DFT results

Within r²SCAN+rVV10, the band of the O-H stretch of hydrogen-bonded OH bonded to two Hf (the higher in wavenumber of 2 such; one mode per cell) at the reacting site after the step O-H* + SiMe3(NMe2) → O-SiMe3* + HNMe2 on hydroxylated (001) surface of monoclinic HfO₂ with 7.6 bridging OH groups per nm² (in-plane cell area of 1.1 nm²) (remark: such values missed their lab check in r2SCAN+rVV10; the product may have lower forms; rough for a hydrogen-bonded group) is found to have a ν_anh (Morse estimate) of 3086 cm⁻¹.
An O atom (bonded to 1 In, 1 Ga and 2 Zn; 2.66 Å from the defect) at an O vacancy holding one H (charge +1; as H on metal; the missing O was bonded to 2 Ga and 1 Zn; nearest metals Ga at 1.7 Å, Zn at 1.8 Å, Ga at 2.8 Å, Zn at 3.4 Å and Ga at 3.7 Å) in a-InGaZnO₄ at a low density of 5.24 g/cm³ was studied in r²SCAN (remark: such values missed their lab check; a learned potential made the glass; the structure isn't a minimum in HSE06; includes a lasting rearrangement of the glass), where its ¹⁷O QCC (C_Q) equals 2.83 MHz and its quadrupole asymmetry parameter η equals 0.19.